orthorhombic MgZnSe$_{2}$ (magnesium zinc selenide) [Aem2]
functional: HSE06
configurational energy (I-42d ordering taken as zero): -0.045 meV atom⁻¹

orthorhombic Sr$_{2}$ZrPbO$_{6}$ (strontium zirconium lead oxide) [Pmma]
functional: PBEsol
hole effective mass (harmonic mean over directions): 2.501 m0
highest zone-center phonon frequency of the computed cell: 720.4 cm⁻¹
configurational energy (C2/m ordering taken as zero): 2.417 meV atom⁻¹

Pd20AgAu3 [I4/mmm], +1.6% uniaxial strain along [110]
functional: r²SCAN
V/N: 15 A^3/atom

trigonal PtSn$_{2}$Nb$_{2}$S$_{10}$ (platinum tin niobium sulfide) [P-3m1], at 6 GPa
functional: SG4
DOS within ~0.4 eV of E$_{F}$: 0.273 states/eV per atom

hexagonal Gd$_{3}$YCd$_{12}$ intermetallic [P-6m2]
functional: PBEsol
V/N: 23 A^3/atom

tetragonal PdNi$_{3}$ intermetallic [I4/mmm]
functional: LDA
DOS within ~0.2 eV of E$_{F}$: 1.734 states/eV per atom
degree of spin polarisation around E$_{F}$: -77.53 %
largest atomic spin magnetic moment: 0.710 μB

MgMnTeO6 [P312], at 6 GPa
functional: PET-OMat-S (machine-learned potential)
remark: not the ground state
V/N: 11 A^3/atom

cubic Ru$_{2}$NiAl intermetallic [Fm-3m], -0.5% biaxial strain in the (001) plane
functional: PBEsol
V/N: 13 A^3/atom

tetragonal BeMgO$_{2}$ (beryllium magnesium oxide) [I-42d]
functional: TM
formation energy: -2.7 eV per atom

monoclinic Ga$_{4}$Se$_{3}$S [Cm]
functional: rev-vdW-DF2
CBM effective mass: 0.12 m0

orthorhombic cadmium aluminum oxide [Imma]
functional: r²SCAN
hole effective mass (harmonic mean over directions): 1.139 m0

SnBr2 [Pnma]
functional: HSE06
theoretical band gap E$_{g}$: 3.1 eV
experimental value: band gap 3.4 eV